Simulation summary

* monoclinic LaCuSnS3 (#11), under biaxial strain of -1% in the (001) plane: DFT (PBEsol) energy relative to the unstrained cell 0.871 meV/atom, mean in-plane stress, positive in tension -0.621 GPa
* 2H-tungsten disulfide (#194), -4.5% uniaxial deformation along [1-100]: DFT-LDA energy relative to the unstrained cell 30.01 meV/atom, uniaxial stress, positive in tension -12.70 GPa
* rock-salt magnesium selenide (#225), -1.5% uniaxial deformation along [111]: DFT (PBEsol) energy relative to the unstrained cell 1.549 meV/atom, uniaxial stress, positive in tension -1.593 GPa
* tetragonal SiSe2 (silicon diselenide) (#122), under biaxial strain of +1.2% in the (001) plane: OFR2 energy relative to the unstrained cell 0.328 meV/atom, mean in-plane stress, positive in tension 0.228 GPa
* CsNaPdH2 (I4mm), +1.5% biaxial strain in the (001) plane, other dimensions held: MACE-MPA-0 (machine-learned potential) energy relative to the unstrained cell 1.026 meV/atom, mean in-plane stress, positive in tension 0.466 GPa
* rhombohedral H3SBr (#160), -3% uniaxial deformation along [1-100]: r²SCAN+D4 (remark: doubtful: it relaxed to a cell whose proportions differ from the given one's by over 8%) energy relative to the unstrained cell 0.954 meV/atom, uniaxial stress, positive in tension -0.645 GPa
* trigonal InGa5As3Sb3 (#156), under biaxial strain of +1.6% in the (0001) plane: N12 energy relative to the unstrained cell 4.695 meV/atom, mean in-plane stress, positive in tension 1.847 GPa
* monoclinic Sr2Sb2O2S3 (#12), under biaxial strain of +2.4% in the (001) plane: r2SCAN meta-GGA energy relative to the unstrained cell 8.176 meV/atom, mean in-plane stress, positive in tension 2.352 GPa
* rhombohedral SrLa2SnO6 (#148), -3% uniaxial deformation along [11-20]: r2SCAN meta-GGA energy relative to the unstrained cell 6.422 meV/atom, uniaxial stress, positive in tension -4.250 GPa
* trigonal CaMg5As4 (#164), under biaxial strain of -4.5% in the (10-10) plane: optB88-vdW energy relative to the unstrained cell 30.24 meV/atom, mean in-plane stress, positive in tension -5.120 GPa
* rhombohedral Cd3Zn2Se2Te3 (#160), under biaxial strain of -0.75% in the (0001) plane: Stillinger-Weber (force field) energy relative to the unstrained cell 0.959 meV/atom, mean in-plane stress, positive in tension -0.701 GPa
* rhombohedral K3TaSeTe3 (#160), [1-100] axis strained by +2.4%, remaining dimensions unchanged: r2SCAN meta-GGA energy relative to the unstrained cell 1.261 meV/atom, uniaxial stress, positive in tension 0.430 GPa
* trigonal Mg5ZnS2Te4 (#156), under biaxial strain of -1.2% in the (0001) plane: DFT (PBEsol) energy relative to the unstrained cell 2.035 meV/atom, mean in-plane stress, positive in tension -0.962 GPa
* rhombohedral lanthanum gallate (#167), [1-100] axis strained by +3.6%, remaining dimensions unchanged: DFT (PBEsol) energy relative to the unstrained cell 13.40 meV/atom, uniaxial stress, positive in tension 9.731 GPa
* orthorhombic MgZnSSe (#25), (001) plane strained biaxially by +2%, remaining dimensions unchanged: LAK energy relative to the unstrained cell 7.724 meV/atom, mean in-plane stress, positive in tension 2.567 GPa
* trigonal ordered GaP0.75As0.25 (#156), under biaxial strain of -1% in the (11-20) plane: SCAN+rVV10 energy relative to the unstrained cell 1.886 meV/atom, mean in-plane stress, positive in tension -1.880 GPa